Computed values

compound & space group & system & functional & remark & result \\
\hline
BaVH6 & R-3 & - & DFT-HSE06 & - & largest single-site spin moment (m$_{max}$) 1.034 Bohr magnetons \\
CaFeTeO$_6$ & #149 & spins up-up-down & PBEsol+SOC & - & largest single-site spin moment (m$_{max}$) 1.681 Bohr magnetons; largest magnitude of the atomic orbital moment μ$_L$ 0.133 Bohr magnetons \\
TiVF6 & I4/mmm & - & PBEsol+U & - & largest single-site spin moment (m$_{max}$) 2.075 Bohr magnetons \\
MgVF$_5$ & #15 & on the lattice of MgInF5 & Hartree-Fock & - & largest single-site spin moment (m$_{max}$) 1.905 Bohr magnetons \\
Au2Ni2V2O11 & C2/m & - & PBE+U & - & largest single-site spin moment (m$_{max}$) 1.300 Bohr magnetons \\
Sn$_2$MnSe$_3$S$_3$ & #8 & - & rVV10 & - & largest single-site spin moment (m$_{max}$) 2.978 Bohr magnetons \\
BaVCl$_6$ & #148 & spins up-up-down & DFT (LDA) & - & largest single-site spin moment (m$_{max}$) 0.981 Bohr magnetons; energy with respect to the calculation started from parallel spins 45.17 meV per V atom \\
CrPt$_3$Se$_8$ & #12 & - & DFT-HSE06 & - & largest single-site spin moment (m$_{max}$) 3.090 Bohr magnetons \\
Ca$_4$CoSe$_5$ & #166 & - & DFT-HSE06 & - & largest single-site spin moment (m$_{max}$) 2.623 Bohr magnetons \\
TlUF$_6$ & #148 & - & DFT-HSE06 & - & largest single-site spin moment (m$_{max}$) 1.076 Bohr magnetons \\
CoNi$_7$Si$_2$ & #139 & - & DFT (LDA) & not the ground state & largest single-site spin moment (m$_{max}$) 1.743 Bohr magnetons \\
Cu2FeGeSe4 & Pmn21 & - & mBEEF & not the ground state & largest single-site spin moment (m$_{max}$) 3.303 Bohr magnetons \\